First-principles data

Formula, Space group, System, Functional, Remark, Isotropic hyperfine constant a(²⁹Si) [MHz], ²⁹Si dipolar hyperfine coupling T (A∥ = a_iso + 2T) [MHz]
3C-silicon carbide, F-43m, "V_Si-C_Si pair, 3C polytype, charge -1, spin 3/2, about Cs symmetry, nucleus: Si with 4 C at 1.83 to 1.94 Å, 3.51 Å from the atom with the most spin, mean of 2 alike", DD-PBE0 on HSE06 geometries, the isotropic part lacks core polarization, 7.63, -0.23